β-Si₃N₄(0001) with mixed OH/NH termination (6.0 and 6.0 groups per nm², respectively), reaction O-H* + RuCpEt(CO)2 → O-RuEt(CO)2* + CpH (RuCpEt(CO)2 = dicarbonyl(cyclopentadienyl)(ethyl)ruthenium), slab cell with a surface area of 1.50 nm² / HSE06-D3(BJ)//r2SCAN+rVV10 (remark: r2SCAN+rVV10 missed its lab check on barriers; the slab has a lower form) / activation barrier (from the adsorbed state) 1.67 eV / transition-state energy (relative to the separated reactants) 0.95 eV
the aqueous cleavage of the Al-O bond of Al(OH)2(H2O)-OSi(OH)3 (a cluster model of a silicate of Al) by oxalic acid, 3 further explicit waters, etchant at 1 mol/L, a path on which the metal first binds the new group / PBE0-D3(BJ)/SMD//B3LYP-D4 (remark: this method missed its lab check; the change with temperature is unreliable; the metal has fewer neighbors than in many solids, so may react far more easily than its film; the metal may hold too few waters; ωB97M-V's barriers on metals are below measured ones; forms with a further bridge, which can be much lower, were left out) / log10 of the Eyring rate per bond in s⁻¹ (80 °C, 1 mol/L of etchant) 4.8